{"formula": "Ni₄O₅Zn", "sg": "No. 71", "case": "(001)-plane biaxial strain: +3%, cell clamped out of plane", "xc": "GGA-PBE", "magnetization M [μ_B/atom]": 0.79}
{"formula": "MgTiH3", "sg": "Cmcm", "case": "on the lattice of MgZrH3", "xc": "GGA-PBEsol", "⟨dNN⟩ [Å]": 1.948, "mean distance between the titanium site and the 7 closest atoms [Å]": 1.969}
{"formula": "La₄O₉Y₂", "sg": "No. 12", "case": "(100)-plane biaxial strain: -2.25%, cell clamped out of plane", "xc": "GGA-PBEsol", "electron effective mass m* [m_0]": 1.22}
{"formula": "N₅Nb₄V", "sg": "No. 187", "case": "-1% (0001) biaxial strain", "xc": "GGA-PBEsol", "density of states within about 0.2 eV of the Fermi energy [states/eV per atom]": 0.132, "ΔE vs. the undeformed cell [meV atom⁻¹]": 5.166, "⟨σ∥⟩ (tension positive) [GPa]": -7.889}
{"formula": "AuO₂", "sg": "No. 227", "xc": "MACE-MPA-0 (machine-learned potential)", "enthalpy of formation [eV atom⁻¹]": 0.09}
{"formula": "Sb2Te3", "case": "sheet, +1.5% biaxial strain in its plane", "xc": "CHGNet 0.3.0 (machine-learned potential)", "ΔE vs. the undeformed cell [meV atom⁻¹]": 0.962, "avg. in-plane σ2D (tension > 0) [N/m]": 0.267}
{"formula": "AsBiRb₆", "sg": "No. 123", "case": "pressurized to 6 GPa", "xc": "PBE+D3", "electron effective mass m* [m_0]": 0.16}
{"formula": "MnNbSi", "sg": "No. 189", "xc": "GGA-PBEsol", "density of states within about 0.2 eV of the Fermi energy [states/eV per atom]": 0.682, "spin polarisation in the vicinity of the Fermi level [%]": 41.68, "largest local spin magnetic moment μ_spin [Bohr magnetons]": 0.694}
{"formula": "In₄PSb₃", "sg": "No. 215", "xc": "GGA-PBEsol", "mass per unit volume [g/cm3]": 5.527, "⟨dNN⟩ [Å]": 2.682, "a-axis length [Å]": 6.358, "mean distance between the indium site and the 4 closest atoms [Å]": 2.756}
{"formula": "As₃GaIn₄P₂", "sg": "No. 160", "case": "-0.5% (11-20) biaxial strain", "xc": "MACE-MPA-0 (machine-learned potential)", "atomic volume [A^3/atom]": 27.2}
{"formula": "As₂Ga₃P", "sg": "No. 156", "xc": "PBE+D3(BJ)", "atomic volume [A^3/atom]": 22.3}
{"formula": "Zr3N2O3", "sg": "Cmc21", "xc": "GGA-PBEsol", "enthalpy of formation [eV atom⁻¹]": -2.68}